First-principles data

monoclinic Ag5In4Sn (Cm, No. 8), +2% biaxial strain in the (010) plane, other dimensions held
functional: r2SCAN
average nearest-neighbor distance: 2.945 angstrom
shortest In nearest-neighbour distance: 2.926 angstrom
first-shell In bond distance (max.): 3.899 angstrom

BiSbSe3, sheet
functional: PBEsol
average nearest-neighbor distance: 2.844 angstrom
geometric thickness (center to center of the outermost atoms): 6.917 angstrom
cell length a: 4.049 angstrom
mean distance between the Se site and its first-shell neighbors: 2.911 angstrom

tetragonal ordered Sc0.75In0.25N (P4/mmm, No. 123), +2% uniaxial strain along [100], other dimensions held
functional: PBEsol
average nearest-neighbor distance: 2.231 angstrom
shortest N nearest-neighbour distance: 2.195 angstrom
first-shell N bond distance (max.): 2.350 angstrom

cubic YTi4Cu3O12 (Im-3, No. 204), +1.6% uniaxial strain along [111], other dimensions held
functional: PBE
average nearest-neighbor distance: 2.018 angstrom
shortest Cu nearest-neighbour distance: 2.019 angstrom
first-shell Cu bond distance (max.): 2.045 angstrom

monoclinic AgIn4 (C2/m, No. 12), on the lattice of CuIn4
functional: PBEsol
average nearest-neighbor distance: 2.915 angstrom
Ag-site bond length averaged over the 6 nearest neighbours: 2.855 angstrom

orthorhombic Nb4CN3 (Cmmm, No. 65), +4.5% shear strain between [001] and [100]
functional: r2SCAN
average nearest-neighbor distance: 2.156 angstrom
shortest N nearest-neighbour distance: 2.171 angstrom
first-shell N bond distance (max.): 2.375 angstrom

monoclinic AgAlSb4O12 (P2/m, No. 10), +2.25% shear strain between [100] and [010]
functional: PBEsol
average nearest-neighbor distance: 1.999 angstrom
shortest Ag nearest-neighbour distance: 2.275 angstrom
first-shell Ag bond distance (max.): 2.342 angstrom

orthorhombic ordered Mg0.2Zn0.8O (Imm2, No. 44), +2.4% uniaxial strain along [010], other dimensions held
functional: r2SCAN
average nearest-neighbor distance: 1.986 angstrom
shortest O nearest-neighbour distance: 1.969 angstrom
first-shell O bond distance (max.): 1.999 angstrom